DFT results

(1 0 0) tetragonal Ba$_2$CrO$_3$F surface (P4/nmm), 7.9-Å-thick slab | HISS | magnetic moment per atom 0.43 μB per atom